Calculated properties

[DFT (r2SCAN)] ScPt6Sn (space group P4/mmm, No. 123): number of electrons in occupied 5p states per Sn atom = 2.5, DOS-weighted average of E − E_F over occupied Sn 5p states = -5.24 eV
[r²SCAN+rVV10] CsKGeBr4 (space group I4mm, No. 107): number of electrons in occupied 5p states per Cs atom = 6.0, occupied Cs 5p band centre relative to the VBM = -8.25 eV, number of electrons in occupied 3p states per K atom = 6.0, occupied K 3p band centre relative to the VBM = -14.09 eV, number of electrons in occupied 4s states per Ge atom = 1.9, occupied Ge 4s band centre relative to the VBM = -7.00 eV
[DFT (r2SCAN)] Ni3Zn2In (space group P4/mmm): number of electrons in occupied 5p states per In atom = 2.6, DOS-weighted average of E − E_F over occupied In 5p states = -4.30 eV
[DFT (r2SCAN)] VRh3Ga2 (space group P4/mmm, No. 123): number of electrons in occupied 3d states per V atom = 3.7, DOS-weighted average of E − E_F over occupied V 3d states = -2.13 eV, number of electrons in occupied 4d states per Rh atom = 8.4, DOS-weighted average of E − E_F over occupied Rh 4d states = -3.09 eV, number of electrons in occupied 4s states per Ga atom = 1.0, DOS-weighted average of E − E_F over occupied Ga 4s states = -8.04 eV
[DFT (r2SCAN)] MgNb3O8 (space group Cm, No. 8): number of electrons in occupied 4d states per Nb atom = 2.6, occupied Nb 4d band centre relative to the VBM = -6.58 eV, number of electrons in occupied 2p states per O atom = 4.9, occupied O 2p band centre relative to the VBM = -5.62 eV
[r²SCAN+rVV10] Hg2BrF2 (space group P-1, No. 2): number of electrons in occupied 5d states per Hg atom = 9.9, occupied Hg 5d band centre relative to the VBM = -5.02 eV, number of electrons in occupied 4p states per Br atom = 5.5, occupied Br 4p band centre relative to the VBM = -1.53 eV, number of electrons in occupied 2p states per F atom = 5.7, occupied F 2p band centre relative to the VBM = -3.37 eV
[DFT (r2SCAN)] Y3Al4Sn2 (space group C2/m, No. 12): number of electrons in occupied 4d states per Y atom = 2.2, DOS-weighted average of E − E_F over occupied Y 4d states = -2.02 eV, number of electrons in occupied 3p states per Al atom = 2.3, DOS-weighted average of E − E_F over occupied Al 3p states = -3.06 eV, number of electrons in occupied 5s states per Sn atom = 1.2, DOS-weighted average of E − E_F over occupied Sn 5s states = -8.60 eV
[r²SCAN+rVV10] Th6PSe3S2 (space group C2/m, No. 12): number of electrons in occupied 6d states per Th atom = 2.8, number of electrons in occupied 5f states per Th atom = 0.6, DOS-weighted average of E − E_F over occupied Th 5f states = -1.99 eV, number of electrons in occupied 3p states per P atom = 3.4, DOS-weighted average of E − E_F over occupied P 3p states = -3.59 eV, number of electrons in occupied 4p states per Se atom = 4.3